Computed values

Q: What does rev-vdW-DF2 give for the SiH<sub>2</sub>Cl<sub>2</sub>* → SiH<sub>2</sub>Cl* + Cl* step on CsCl-type RuSi(110) with Ru/Si termination and a tmm precoverage of 2.1 nm⁻² (0.97 nm² cell, tmm: trimethylenemethane) (remark: the barrier may be far too high, as the path may not begin at the reactant's lowest pose)?
A: The silicon-chlorine distance in the activated complex (bond being broken) is 2.77 angstrom, the magnitude of the imaginary frequency at the transition state in the rigid-slab approximation is 10 cm-1, the Bader charge on the adsorbate in the transition state (net) is -0.34 e and the ΔZPE‡ (forward) is 0.02 eV.